Simulation summary

When Hf5NbC6 (C2/m) is calculated with GGA-PBE, the elastic Debye temperature is 573.8 K.